Relaxed structures from a DFT study of Sn on Si's site at the C core of the 90° Shockley partial in SiC (F-43m)

They can include metastable forms and reference structures, such as a clean host or a free molecule. Learned potentials proposed many of the starting structures, and made any amorphous part.

The defect in the dipole's cell (C288Si287Sn, charge -2), relaxed in r2SCAN:
576
Lattice="15.0888 -15.1411 0.0158 16.9147 15.1411 -0.0209 0 0 12.3218" pbc="T T T"
C 15.714 -12.928 0.023
Si 17.461 -12.289 0.02
C 12.068 -10.4 0.02
C 17.396 -10.405 0.012
Si 13.844 -9.774 0.016
C 8.455 -7.854 0.019
C 13.822 -7.881 0.011
Si 15.603 -7.258 0.008
Si 10.249 -7.222 0.008
C 15.625 -5.376 0.005
Si 22.648 -4.813 0.003
Si 6.597 -4.693 0.015
Si 12.087 -4.707 0.003
C 27.804 -2.87 0.036
C 6.521 -2.801 0.012
C 12.184 -2.818 0
Si 2.87 -2.198 0.021
Si 14.025 -2.195 0
Si 29.53 -2.211 0.022
C 2.619 -0.31 0.043
C 14.282 -0.314 0.001
C 29.332 -0.319 0.008
Si 0.814 0.321 0.021
Si 27.495 0.296 0.03
Si 6.052 0.36 0.023
C 16.292 2.204 -0.006
C 27.278 2.201 0.02
Si 23.639 2.807 0.03
Si 29.052 2.839 0.008
Si 12.83 2.903 -0.003
C 18.167 4.718 -0.003
C 23.594 4.725 0.012
C 12.869 4.771 0.001
Si 19.971 5.325 0
Si 14.635 5.38 -0.001
Si 25.383 5.365 0.008
C 9.336 7.247 -0.01
C 19.974 7.239 0.001
C 14.635 7.26 0.004
Si 11.093 7.878 0.013
Si 16.401 7.886 0.001
Si 21.759 7.883 0.006
C 11.058 9.748 0.035
C 16.359 9.776 0.002
C 21.729 9.789 0
Si 12.801 10.393 0.015
Si 18.124 10.405 -0.001
C 18.028 12.296 -0.002
Si 24.324 -2.257 0.051
Si 10.911 0.505 0.137
Si 8.814 0.509 1.168
C 20.034 -10.372 1.532
C 16.485 -7.894 1.548
C 21.774 -7.887 1.533
Si 18.252 -7.263 1.544
Si 23.543 -7.282 1.542
C 18.265 -5.396 1.542
C 23.524 -5.436 1.545
Si 20.036 -4.778 1.54
Si 9.364 -4.653 1.512
Si 14.764 -4.726 1.546
C 20.089 -2.928 1.538
C 14.858 -2.839 1.548
C 9.403 -2.727 1.452
Si 21.85 -2.308 1.543
Si 16.68 -2.209 1.533
Si 11.332 -2.146 1.527
C 22.057 -0.515 1.542
C 16.9 -0.328 1.54
Si 18.772 0.259 1.468
Si 30.183 0.318 1.546
C 3.265 2.226 1.542
C 13.651 2.222 1.537
C 19 2.17 1.514
C 8.452 2.322 1.468
Si 20.87 2.729 1.498
Si 15.439 2.844 1.533
Si 4.986 2.901 1.522
Si 10.204 2.952 1.523
C 15.501 4.736 1.537
C 20.877 4.674 1.524
C 10.222 4.8 1.534
Si 6.7 5.401 1.507
Si 11.99 5.393 1.538
Si 17.287 5.357 1.533
C 11.984 7.258 1.545
C 17.293 7.254 1.539
C 22.674 7.256 1.548
Si 13.744 7.886 1.542
Si 19.076 7.88 1.538
C 13.704 9.764 1.546
C 19.04 9.782 1.54
Si 15.454 10.403 1.541
Si 20.818 10.428 1.539
C 15.363 12.29 1.538
Si 17.103 12.931 1.536
C 16.898 14.823 1.535
C 13.064 -12.925 1.567
Si 14.821 -12.294 1.564
C 14.745 -10.405 1.557
Si 11.163 -9.765 1.562
Si 16.509 -9.775 1.553
C 11.145 -7.857 1.553
Si 7.548 -7.222 1.562
Si 12.937 -7.239 1.552
C 7.547 -5.289 1.552
C 12.961 -5.343 1.55
Si 25.252 -4.755 1.59
C 25.181 -2.859 1.644
C 3.822 -2.815 1.563
Si 26.919 -2.229 1.593
Si 5.606 -2.145 1.575
C 26.769 -0.381 1.597
C 5.339 -0.258 1.62
C 11.748 -0.296 1.588
Si 3.484 0.341 1.574
Si 13.496 0.329 1.556
C 24.533 2.316 1.629
Si 26.35 2.825 1.576
C 26.298 4.74 1.551
Si 22.674 5.325 1.556
Sn 24.506 0.173 1.922
C 9.088 -0.274 2.894
Si 8.596 -2.1 3.025
Si 21.348 0.224 2.984
Si 7.582 2.948 3.016
C 7.584 4.8 3.042
C 15.723 -12.927 3.104
Si 17.47 -12.289 3.102
C 12.075 -10.397 3.102
C 17.399 -10.407 3.093
Si 13.849 -9.77 3.098
Si 19.152 -9.766 3.084
C 8.447 -7.865 3.103
C 13.828 -7.878 3.092
C 19.127 -7.9 3.083
Si 15.608 -7.253 3.088
Si 20.89 -7.284 3.078
Si 10.24 -7.217 3.09
C 15.634 -5.368 3.086
C 20.886 -5.439 3.081
C 10.252 -5.292 3.076
Si 22.649 -4.859 3.088
Si 12.075 -4.697 3.089
Si 17.42 -4.739 3.08
Si 6.648 -4.635 3.098
C 22.633 -3.052 3.092
C 17.508 -2.858 3.08
C 27.84 -2.888 3.105
C 12.151 -2.8 3.098
C 6.641 -2.667 3.098
Si 2.864 -2.2 3.098
Si 14.012 -2.188 3.089
Si 19.303 -2.236 3.066
C 19.519 -0.352 3.07
C 2.63 -0.309 3.099
C 14.273 -0.306 3.114
C 29.385 -0.32 3.098
Si 0.831 0.321 3.09
Si 16.089 0.316 3.079
Si 27.566 0.3 3.079
Si 10.861 0.35 3.09
C 21.708 2.133 3.079
C 11.017 2.241 3.057
C 16.294 2.208 3.07
C 27.302 2.203 3.104
C 5.827 2.349 3.073
Si 18.114 2.819 3.05
Si 29.067 2.845 3.09
Si 12.795 2.859 3.07
C 12.848 4.742 3.076
C 18.171 4.724 3.067
C 23.562 4.702 3.127
Si 19.974 5.333 3.062
Si 25.368 5.349 3.092
Si 9.346 5.405 3.068
Si 14.624 5.365 3.075
C 14.627 7.25 3.079
C 9.337 7.257 3.073
C 19.983 7.252 3.073
Si 11.098 7.875 3.081
Si 16.397 7.88 3.078
Si 21.773 7.902 3.082
C 11.071 9.737 3.092
C 16.356 9.77 3.08
C 21.76 9.83 3.079
Si 12.816 10.382 3.089
Si 18.121 10.402 3.078
C 18.024 12.294 3.076
Si 14.467 12.927 3.081
Si 6.016 0.5 3.223
Si 23.576 2.769 3.158
Si 24.298 -2.363 3.3
C 23.8 -0.641 4.011
Si 8.107 0.511 4.255
C 22.273 -0.52 4.43
Si 14.826 -12.294 4.648
C 14.747 -10.404 4.639
C 20.033 -10.369 4.633
Si 11.159 -9.771 4.639
Si 16.511 -9.772 4.634
C 11.142 -7.863 4.63
C 16.488 -7.889 4.629
C 21.777 -7.889 4.619
Si 18.257 -7.258 4.622
Si 23.546 -7.287 4.632
Si 7.542 -7.225 4.641
Si 12.936 -7.242 4.63
C 18.274 -5.385 4.622
C 23.543 -5.442 4.637
C 7.545 -5.294 4.638
C 12.963 -5.348 4.625
Si 20.048 -4.776 4.617
Si 9.359 -4.657 4.627
Si 14.767 -4.727 4.624
C 20.104 -2.912 4.618
C 3.804 -2.833 4.632
C 14.866 -2.841 4.624
C 9.394 -2.73 4.623
Si 21.871 -2.346 4.606
Si 26.963 -2.269 4.64
Si 16.681 -2.206 4.616
Si 5.571 -2.145 4.635
C 26.774 -0.373 4.595
C 16.909 -0.322 4.619
Si 13.427 0.344 4.646
Si 18.719 0.302 4.588
Si 30.213 0.317 4.627
C 3.26 2.226 4.632
C 13.638 2.226 4.616
C 18.957 2.197 4.604
C 8.442 2.32 4.551
Si 15.433 2.845 4.608
Si 20.796 2.802 4.59
Si 26.363 2.816 4.65
Si 4.983 2.907 4.626
Si 10.199 2.905 4.596
C 15.497 4.736 4.615
C 20.849 4.713 4.614
C 26.291 4.725 4.631
C 10.218 4.769 4.603
Si 22.652 5.346 4.639
Si 6.702 5.397 4.594
Si 11.985 5.38 4.616
Si 17.285 5.355 4.61
C 11.982 7.249 4.621
C 17.291 7.251 4.617
C 22.665 7.267 4.63
Si 13.745 7.875 4.621
Si 19.073 7.876 4.616
C 13.709 9.749 4.624
C 19.035 9.774 4.617
Si 15.458 10.396 4.622
Si 20.811 10.419 4.618
C 15.373 12.284 4.621
Si 17.114 12.929 4.62
C 16.93 14.824 4.622
C 13.068 -12.928 4.654
Si 25.3 -4.832 4.672
C 25.294 -2.999 4.722
Si 11.286 -2.149 4.652
C 5.165 -0.284 4.689
C 11.562 -0.265 4.695
Si 3.422 0.332 4.659
C 24.587 2.139 4.727
Si 25.021 0.248 5.018
C 7.823 -0.283 5.965
Si 21.461 0.249 6.006
Si 19.313 -2.226 6.143
Si 8.314 -2.136 6.098
C 19.589 -0.344 6.093
Si 16.081 0.321 6.149
Si 27.581 0.26 6.135
C 21.689 2.154 6.115
Si 18.091 2.833 6.145
Si 7.592 2.933 6.104
C 7.582 4.785 6.127
Si 9.348 5.385 6.144
C 15.724 -12.926 6.19
Si 17.468 -12.285 6.184
C 12.062 -10.409 6.182
C 17.402 -10.399 6.175
Si 13.842 -9.775 6.179
Si 19.153 -9.744 6.166
C 8.442 -7.874 6.182
C 13.823 -7.88 6.172
C 19.137 -7.875 6.163
Si 15.607 -7.253 6.169
Si 20.906 -7.258 6.158
Si 10.239 -7.235 6.17
C 15.634 -5.365 6.166
C 20.922 -5.391 6.16
C 10.265 -5.323 6.155
Si 22.697 -4.791 6.171
Si 6.595 -4.692 6.177
Si 12.083 -4.711 6.165
Si 17.423 -4.736 6.161
C 17.514 -2.851 6.157
C 22.749 -2.914 6.165
C 27.847 -2.913 6.181
C 6.519 -2.801 6.174
C 12.181 -2.82 6.162
Si 2.874 -2.199 6.185
Si 14.021 -2.194 6.162
C 2.63 -0.311 6.213
C 14.276 -0.311 6.163
C 29.382 -0.336 6.163
Si 0.833 0.321 6.194
Si 6.051 0.36 6.185
C 16.28 2.211 6.153
C 27.286 2.161 6.186
C 5.878 2.253 6.15
C 11.074 2.349 6.152
Si 23.546 2.757 6.196
Si 29.057 2.832 6.175
Si 12.829 2.904 6.157
C 18.159 4.728 6.156
C 23.552 4.69 6.176
C 12.868 4.772 6.159
Si 19.958 5.343 6.156
Si 25.354 5.335 6.167
Si 14.635 5.38 6.159
C 9.341 7.233 6.151
C 19.968 7.248 6.161
C 14.634 7.259 6.164
Si 11.104 7.85 6.172
Si 16.402 7.883 6.162
Si 21.755 7.888 6.167
C 11.082 9.703 6.196
C 16.36 9.771 6.164
C 21.727 9.792 6.162
Si 12.822 10.359 6.168
Si 18.126 10.402 6.162
C 18.032 12.292 6.163
Si 14.471 12.909 6.163
Si 24.522 -2.315 6.291
Si 10.908 0.505 6.297
C 25.102 -0.498 6.781
Si 8.813 0.507 7.329
C 26.602 -0.49 7.536
C 9.401 -2.729 7.613
C 22.126 -0.385 7.573
C 8.451 2.32 7.629
C 13.067 -12.933 7.728
Si 14.824 -12.295 7.726
C 14.745 -10.405 7.718
C 20.035 -10.372 7.694
Si 11.134 -9.801 7.72
Si 16.51 -9.771 7.714
C 11.129 -7.882 7.713
C 16.49 -7.887 7.708
C 21.775 -7.891 7.694
Si 12.928 -7.251 7.713
Si 18.26 -7.252 7.704
Si 23.545 -7.299 7.703
Si 7.543 -7.227 7.722
C 23.538 -5.46 7.705
C 12.957 -5.35 7.71
C 18.282 -5.375 7.7
C 7.545 -5.293 7.712
Si 20.059 -4.757 7.697
Si 9.361 -4.657 7.673
Si 14.763 -4.728 7.707
C 20.129 -2.878 7.684
C 3.822 -2.815 7.728
C 14.86 -2.837 7.706
Si 21.906 -2.277 7.682
Si 26.957 -2.33 7.728
Si 16.68 -2.206 7.697
Si 5.606 -2.145 7.737
Si 11.329 -2.147 7.688
C 11.744 -0.296 7.748
C 16.913 -0.321 7.683
Si 3.487 0.341 7.741
Si 13.49 0.332 7.717
Si 18.744 0.3 7.657
Si 30.182 0.312 7.708
C 3.268 2.226 7.706
C 13.65 2.225 7.699
C 18.964 2.192 7.681
Si 26.272 2.725 7.715
Si 15.436 2.849 7.701
Si 20.802 2.792 7.678
Si 4.988 2.901 7.684
Si 10.204 2.948 7.685
C 15.499 4.739 7.701
C 20.853 4.704 7.695
C 26.249 4.671 7.704
C 10.223 4.794 7.697
Si 22.657 5.33 7.717
Si 6.7 5.398 7.668
Si 11.992 5.384 7.703
Si 17.285 5.358 7.702
C 11.988 7.245 7.714
C 17.292 7.254 7.705
C 22.667 7.257 7.707
Si 13.745 7.877 7.709
Si 19.074 7.879 7.705
C 13.707 9.754 7.716
C 19.039 9.78 7.705
Si 15.457 10.395 7.708
Si 20.817 10.428 7.703
C 15.367 12.281 7.707
Si 17.106 12.927 7.703
C 16.897 14.82 7.703
Si 25.285 -4.844 7.765
C 25.261 -3.011 7.832
C 5.341 -0.258 7.784
C 24.382 2.115 7.774
Si 23.877 0.231 7.929
C 9.087 -0.275 9.056
Si 21.323 0.25 9.134
Si 19.152 -9.764 9.244
C 19.128 -7.896 9.242
Si 15.606 -7.256 9.248
Si 20.891 -7.279 9.236
Si 10.236 -7.225 9.249
C 15.634 -5.369 9.244
C 20.89 -5.429 9.235
C 10.251 -5.297 9.235
Si 22.656 -4.855 9.234
Si 12.074 -4.7 9.25
Si 17.421 -4.737 9.241
C 22.658 -3.04 9.211
C 17.512 -2.855 9.232
Si 19.306 -2.23 9.227
Si 8.595 -2.101 9.186
C 19.527 -0.347 9.206
C 29.285 -0.332 9.208
Si 16.092 0.318 9.246
Si 27.413 0.267 9.177
C 21.674 2.142 9.227
C 11.017 2.24 9.221
C 16.294 2.209 9.238
C 27.262 2.171 9.231
C 5.827 2.348 9.235
Si 18.113 2.818 9.245
Si 29.042 2.823 9.234
Si 7.582 2.946 9.178
Si 12.796 2.858 9.237
C 12.848 4.74 9.243
C 18.17 4.722 9.241
C 7.583 4.797 9.202
Si 19.973 5.331 9.25
Si 25.357 5.334 9.248
Si 9.345 5.399 9.231
Si 14.623 5.365 9.244
C 9.337 7.248 9.237
C 14.626 7.25 9.249
C 19.983 7.25 9.245
Si 16.396 7.879 9.246
Si 21.772 7.902 9.246
C 16.355 9.77 9.248
C 21.759 9.829 9.241
Si 18.12 10.401 9.245
C 18.021 12.292 9.243
Si 14.45 12.92 9.241
C 15.722 -12.928 9.266
Si 17.469 -12.289 9.264
C 12.059 -10.416 9.257
C 17.398 -10.406 9.253
Si 13.839 -9.78 9.255
C 8.443 -7.875 9.259
C 13.822 -7.885 9.251
Si 6.648 -4.636 9.259
C 27.829 -2.892 9.286
C 12.151 -2.802 9.257
C 6.641 -2.668 9.259
Si 24.34 -2.351 9.347
Si 2.862 -2.201 9.262
Si 14.011 -2.188 9.25
C 2.625 -0.309 9.263
C 14.275 -0.306 9.266
Si 0.822 0.321 9.255
Si 10.861 0.35 9.252
Si 23.541 2.769 9.303
C 23.551 4.695 9.271
Si 11.102 7.856 9.258
C 11.077 9.706 9.283
Si 12.811 10.37 9.263
Si 6.017 0.499 9.385
C 23.846 -0.527 9.643
C 22.345 -0.549 10.409
Si 8.108 0.511 10.417
Si 21.861 -2.346 10.731
C 8.442 2.32 10.713
C 13.046 -12.932 10.8
Si 14.812 -12.301 10.802
C 14.739 -10.41 10.797
C 20.031 -10.37 10.793
Si 11.16 -9.77 10.798
Si 16.506 -9.777 10.793
C 11.144 -7.862 10.789
C 16.484 -7.893 10.788
C 21.773 -7.891 10.777
Si 18.253 -7.261 10.782
Si 23.54 -7.284 10.789
Si 7.546 -7.225 10.8
Si 12.936 -7.243 10.79
C 18.269 -5.39 10.779
C 23.525 -5.439 10.791
C 7.546 -5.294 10.797
C 12.963 -5.349 10.784
Si 20.041 -4.775 10.775
Si 25.27 -4.801 10.828
Si 9.36 -4.657 10.787
Si 14.766 -4.729 10.785
C 20.096 -2.912 10.76
C 3.804 -2.834 10.794
C 14.865 -2.844 10.78
C 9.395 -2.73 10.783
Si 16.683 -2.208 10.781
Si 26.911 -2.245 10.816
Si 5.571 -2.146 10.797
Si 11.288 -2.149 10.813
C 26.715 -0.352 10.768
C 16.907 -0.327 10.762
Si 3.421 0.332 10.819
Si 13.433 0.341 10.807
Si 18.757 0.267 10.802
Si 30.139 0.313 10.773
C 3.259 2.225 10.793
C 13.64 2.224 10.78
C 18.986 2.176 10.783
C 24.589 2.183 10.813
Si 20.842 2.742 10.798
Si 15.437 2.841 10.778
Si 26.358 2.826 10.79
Si 4.982 2.906 10.786
Si 10.199 2.905 10.759
C 15.498 4.734 10.781
C 20.867 4.682 10.792
C 26.297 4.733 10.784
C 10.218 4.77 10.768
Si 22.663 5.341 10.803
Si 6.7 5.397 10.753
Si 11.985 5.38 10.785
Si 17.286 5.352 10.781
C 11.981 7.248 10.797
C 17.292 7.249 10.783
C 22.668 7.264 10.788
Si 13.741 7.88 10.791
Si 19.074 7.874 10.784
C 13.702 9.759 10.8
C 19.036 9.773 10.781
Si 15.451 10.403 10.789
Si 20.812 10.418 10.781
C 15.356 12.293 10.787
Si 17.099 12.932 10.781
C 16.885 14.825 10.77
C 25.224 -2.949 10.864
C 5.164 -0.284 10.851
C 11.566 -0.266 10.855
Si 24.926 0.28 10.875
C 7.825 -0.283 12.127
Si 22.302 0.172 12.203
Si 19.146 -9.751 12.325
C 19.125 -7.888 12.323
Si 20.891 -7.271 12.317
C 20.889 -5.419 12.318
C 10.27 -5.314 12.315
Si 17.41 -4.747 12.323
C 22.64 -2.978 12.312
C 17.495 -2.884 12.317
Si 19.293 -2.227 12.31
Si 8.315 -2.136 12.258
C 19.489 -0.43 12.276
C 24.16 -0.416 12.308
Si 16.098 0.309 12.31
C 21.867 2.106 12.286
C 5.878 2.254 12.31
C 11.075 2.35 12.314
Si 18.114 2.813 12.313
Si 7.592 2.935 12.265
C 7.582 4.789 12.288
Si 9.346 5.394 12.305
